{"formula": "Na2SiO3", "sg": "Cmc2_1", "xc": "DFT (r2SCAN)", "remark": "signs depend on the cell's orientation", "electrons' part of the Pockels coefficient (r33) [pm/V]": 0.12}
{"formula": "AgAlSe2", "sg": "P-4m2", "xc": "r2SCAN and r2SCAN+rVV10", "remark": "signs depend on the cell's orientation", "electrons' part of the Pockels coefficient (r51) [pm/V]": 0.06, "electrons' part of the Pockels coefficient (r13) [pm/V]": 0.07}
{"formula": "zinc-blende GeSi", "sg": "F-43m", "xc": "DFT (r2SCAN)", "remark": "signs depend on the cell's orientation", "electrons' part of the Pockels coefficient (r41) [pm/V]": 0.14}
{"formula": "AlCuSeS", "sg": "Cc", "xc": "DFT (r2SCAN)", "remark": "signs depend on the cell's orientation", "electrons' part of the Pockels coefficient (r53) [pm/V]": 0.38, "electrons' part of the Pockels coefficient (r51) [pm/V]": -0.23, "electrons' part of the Pockels coefficient (r42) [pm/V]": 0.23, "electrons' part of the Pockels coefficient (r62) [pm/V]": 0.30, "electrons' part of the Pockels coefficient (r13) [pm/V]": -0.23, "electrons' part of the Pockels coefficient (r23) [pm/V]": 0.23}
{"formula": "Be2PN3", "sg": "Cmc21", "xc": "DFT (r2SCAN)", "remark": "signs depend on the cell's orientation", "electrons' part of the Pockels coefficient (r42) [pm/V]": 0.35, "electrons' part of the Pockels coefficient (r23) [pm/V]": 0.37}
{"formula": "Al3CuP2Se2", "sg": "P-4m2", "xc": "DFT (r2SCAN)", "remark": "signs depend on the cell's orientation", "electrons' part of the Pockels coefficient (r51) [pm/V]": -0.30, "electrons' part of the Pockels coefficient (r13) [pm/V]": -0.32}
{"formula": "Be4Te3Se", "sg": "P-4m2", "xc": "DFT (r2SCAN)", "remark": "signs depend on the cell's orientation", "electrons' part of the Pockels coefficient (r51) [pm/V]": -0.57, "electrons' part of the Pockels coefficient (r13) [pm/V]": -0.57}
{"formula": "melilite-type Be2Sm2GeO7", "xc": "DFT (r2SCAN)", "remark": "signs depend on the cell's orientation", "electrons' part of the Pockels coefficient (r63) [pm/V]": -0.09, "electrons' part of the Pockels coefficient (r41) [pm/V]": -0.10}
{"formula": "MgCu2SiS4", "sg": "I-42m", "xc": "DFT (r2SCAN)", "remark": "signs depend on the cell's orientation", "electrons' part of the Pockels coefficient (r41) [pm/V]": 0.01, "electrons' part of the Pockels coefficient (r63) [pm/V]": 0.01}
{"formula": "Cu2SiS3", "sg": "Cmc21", "xc": "DFT (r2SCAN)", "remark": "signs depend on the cell's orientation", "electrons' part of the Pockels coefficient (r33) [pm/V]": 0.04, "electrons' part of the Pockels coefficient (r23) [pm/V]": 0.05}
{"formula": "AlSbO4", "sg": "I41md", "xc": "DFT (r2SCAN)", "remark": "signs depend on the cell's orientation", "electrons' part of the Pockels coefficient (r33) [pm/V]": -0.19}
{"formula": "CaInAlF6", "sg": "P312", "xc": "DFT (r2SCAN)", "remark": "signs depend on the cell's orientation", "electrons' part of the Pockels coefficient (r22) [pm/V]": -0.59, "electrons' part of the Pockels coefficient (r41) [pm/V]": 0.00}